DFT results

As2 S1 Sc3 (P-3m1, #164), (10-10) surface, t_film = 9.8 Å
functional: hybrid DFT (HSE06)
computed band gap: 0.00 eV

AlB2-type ZrB2 (P6/mmm), (10-11) surface, 12.9 Å film
functional: r2SCAN+SOC
computed band gap: 0.00 eV

Pd1 Ta5 (Cmmm, #65)
functional: DFT-PBEsol
computed band gap: 0.00 eV

PuTe2 (P4/nmm), (100) surface, 10.9 Å film
functional: hybrid DFT (HSE06)
computed band gap: 0.00 eV

Au1 Bi1 O2 (P21/m, #11), (010) surface, t_film = 10.9 Å
functional: hybrid DFT (HSE06)
computed band gap: 2.53 eV

Ba1 In3 Zn1 (I4mm, #107), (100) surface, t_film = 7.1 Å
functional: SCAN+rVV10
computed band gap: 0.00 eV

MgCoB (P4/nmm)
functional: MS0
computed band gap: 0.00 eV

In1 Pd1 Ti1 (P-62m, #189), (10-10) surface, t_film = 4.4 Å
functional: DFT (r2SCAN)
computed band gap: 0.00 eV

Gd1 Rb1 Te4 (P4/nbm, #125), (100) surface, t_film = 6.8 Å
functional: hybrid DFT (HSE06)
computed band gap: 1.58 eV

HfPd5Cu2 (I4/mmm), (100) surface, 10.0 Å film
functional: hybrid DFT (HSE06)
computed band gap: 0.00 eV

La4YGa5 (P4/mmm)
functional: DFT (LDA)
computed band gap: 0.00 eV

Ag3 Au1 In8 (P422, #89)
functional: DFT (LDA)
computed band gap: 0.00 eV

Y2HfGa2 (P4/mbm), (100) surface, 14.5 Å film
functional: DFT (r2SCAN)
computed band gap: 0.00 eV

YAu4Sn (P4/mmm), (110) surface, 10.3 Å film
functional: DFT (LDA)
computed band gap: 0.00 eV

Hf5 Zn1 (P4/mmm, #123), (110) surface, t_film = 8.9 Å
functional: HSE03
computed band gap: 0.00 eV

Hf6HgBi2 (P-62m)
functional: r2SCAN+rVV10
computed band gap: 0.00 eV

GeTe (R-3m), sheet, 3 layers
functional: hybrid DFT (HSE06)
computed band gap: 0.27 eV
lab value: bulk GeTe (R3m): optical gap 0.5 eV

Cr1 Pt5 (P4/mmm, #123), (110) surface, t_film = 7.7 Å
functional: PBEsol+DMFT
computed band gap: 0.00 eV

As1 Ba1 Ca1 P1 (P3m1, #156)
functional: GW (G0W0@HSE06)
computed band gap: 1.06 eV

Co1 Ge1 Mn1 Ti1 (F-43m, #216), (110) surface, t_film = 8.1 Å
functional: WC
computed band gap: 0.00 eV

Mo1 Nb3 Ru2, (010) surface slab, roughly 13 Å in thickness, corresponding to a {110} face of the cubic parent
functional: HISS
computed band gap: 0.00 eV

Al3 Ga2 P1 Sb4 (Cm, #8)
functional: hybrid DFT (HSE06)
computed band gap: 1.21 eV

CdI2 (P-3m1), sheet, 2 layers
functional: GLLB-SC
computed band gap: 3.76 eV
lab value: bulk CdI2 (phase not stated): band gap 3.48 eV

Ir1 Zr1 (Cmcm, #63), (001) surface, t_film = 6.5 Å
functional: DFT (r2SCAN)
computed band gap: 0.00 eV

KHoS2 (R-3m)
functional: hybrid DFT (HSE06)
remark: not the ground state; doubtful: the run may have ended in a false, metastable or unconverged electronic or spin state
computed band gap: 1.06 eV

Ge1 Ta1 Y1 (P4/nmm, #129), (100) surface, t_film = 10.0 Å
functional: hybrid DFT (HSE06)
computed band gap: 0.00 eV

Ga1 Si1 Zr4 (P4/mcc, #124), (101) surface, t_film = 8.3 Å
functional: hybrid DFT (HSE06)
computed band gap: 0.00 eV

RbTlAu2I4 (I222), (001) surface, 13.0 Å film
functional: DFT (r2SCAN)
computed band gap: 2.90 eV

Al2 Au2 Sc3 Zn2 (Cm, #8)
functional: r2SCAN+SOC
computed band gap: 0.00 eV

Ba2 Ga6 Pd1 Pt1 (R-3m, #166), (11-20) surface, t_film = 6.5 Å
functional: hybrid DFT (HSE06)
computed band gap: 0.00 eV

Fe2 Np1 Si2 (I4/mmm, #139), (100) surface, t_film = 3.9 Å
functional: PBEsol+SOC
remark: doubtful
computed band gap: 0.00 eV

LaY2In6 (P6/mmm), (10-10) surface, 22.1 Å film
functional: hybrid DFT (HSE06)
computed band gap: 0.00 eV